Computed values

## Pb4GeTe5 [C2/m], V_Pb⁰ (site 2 of 2), 30-atom cell, chemical potentials of the pure elements
MS2 results
E_form: 1.71 eV

## TiAlIr2Co8 [P-4m2]
TM results
magnetic moment: 1.10 μ_B/atom

## 15R-zinc sulfide, Te_S (site 1 of 5), 1 out of 15
r2SCAN+D3(BJ) results
substitution energy E_sub: 1.45 eV

## Sn4Se3SC4N4F4 [Pm]
rev-vdW-DF2 results
formation enthalpy: -0.58 eV per atom

## ZrGa2Al [I-4m2]
r2SCAN results
cell length a: 3.888 Å
cell parameter along the c axis: 9.139 Å
ρ_calc: 6.196 g/cc
average distance from each atom to its closest neighbor: 2.749 Å
shortest interatomic distance: 2.749 Å

## Nb3N [Pnma], Zr substituting for Nb (14-fold site), 1 in 24
HSE06 results
remark: doubtful: the cell isn't fully relaxed
near-Fermi-level density of states (DOS, window half-width ≈ 0.4 eV): 0.373 states/eV per atom

## RuIr8, (110)-cut slab, roughly 12 Å in thickness, corresponding to a {100} face of the cubic parent
r2SCAN results
theoretical E_gap: 0.00 eV

## Ti3Pt5 [P4/mmm], (110) surface, 4.7 Å thick layer
HSE06 results
theoretical E_gap: 0.00 eV

## Sr2ZrSnO6 [C2/m], neutral Zr-on-Sr antisite, 30-atom cell
r2SCAN results
mean radial shift ⟨Δr⟩ of the defect's first neighbours (negative if inward): -0.505 Å
largest displacement magnitude among host-lattice atoms: 1.158 Å

## FeCo2NiSe6 [R3], Se_i⁰, supercell of 30 atoms
vdW-DF-C09 results
near-Fermi-level density of states (DOS, window half-width ≈ 0.4 eV): 0.728 states/eV per atom

## CuPbF6 [R-3], (11-20) surface, 10.8 Å film
HSE06 results
ionization potential (IP): 9.62 eV

## NbPt4Pd2 [C2/m], (110) surface, 10.7 Å film
PET-OMAD-S (machine-learned potential) results
surface formation energy: 2.17 J/m2

## Zr4IrPt [P4/mcc], (101) surface, 4.2 Å thick layer
optB88-vdW results
E_vac − EF: 3.16 eV

## CoAg [P-3m1], Au_Ag (site 3 of 3), doped with 16.7% gold
HSE06 results
near-Fermi-level density of states (DOS, window half-width ≈ 0.4 eV): 0.287 states/eV per atom
spin polarization around the Fermi energy: -25.88 %
total spin magnetic moment of the cell: 12.27 Bohr magnetons
maximum atom-resolved spin moment: 2.238 Bohr magnetons

## Sn3AsTe2 [P-1]
HSE06 results
near-Fermi-level density of states (DOS, window half-width ≈ 0.4 eV): 0.373 states/eV per atom

## ordered TlBr0.8I0.2 [C2/m], (100) surface, 20.3 Å thick layer
r2SCAN results
CBM depth below vacuum: 2.90 eV

## Hf2Ti2SnS10 [C2/m]
r2SCAN+rVV10+SOC results
hole effective mass (harmonic mean over directions): 0.734 m₀

## ordered Ir2Te0.75S2.25 [P1]
PET-OMAD-S+D3(BJ) (machine-learned potential) results
GH: 77.93 GPa
VRH Young's modulus: 204.2 GPa
max. Γ phonon freq. (computed cell): 437.4 cm⁻¹
E_mix (ref. Ir2S3 and Ir2Te3, both Pbcn): 159.2 meV per atom
Hill-averaged Poisson ratio: 0.310
vL (polycrystal): 5.096 km/s

## Sr2NiO3Cl, (100)-cut slab, t ≈ 8 Å, outermost Ni atoms replaced with Mn
PBEsol results
magnetic moment: 0.36 μ_B/atom

## Pd5CuSn2 [Pbam], V_Pd⁰ (site 2 of 3), supercell of 32 atoms
PBEsol results
near-Fermi-level density of states (DOS, window half-width ≈ 0.4 eV): 0.356 states/eV per atom

## Mg5Pd [P31m], Pt_Pd, 1 out of 12
r2SCAN-L results
remark: doubtful: it includes the strain energy of another functional's geometry
substitution energy E_sub: -0.59 eV

## Y4HfN5 [I4/m], B substituting for N (next to 2 Hf and 4 Y), 1 in 15
r2SCAN results
substitution energy E_sub: 3.99 eV

## K3ScCl6 [R-3], Ti_Sc, 1 out of 4
r2SCAN+rVV10 results
substitution energy E_sub: 2.24 eV

## rhombohedral bismuth ferrite [R3c], Te_Bi, 1 out of 6
PBEsol results
substitution energy E_sub: 1.59 eV